Calculated properties

According to LC-ωPBE, a Si dangling bond (backed by two Si and one O) near the interface of SiO2 on Si(001) (model 3) (0.7 Å into the Si from interface 2, total charge 0, reaction: Si• + HF → Si-F + H) (remark: one path at one site in one model; the released atom ends up bonded, not free; not checked against measurements) has an energy of the initial state relative to the neutral dangling bond alone and HF in the gas of 0.47 eV, an energy of the final state relative to the neutral dangling bond alone and HF in the gas of -0.23 eV and a reaction energy from separated reactants to separated products of 0.18 eV.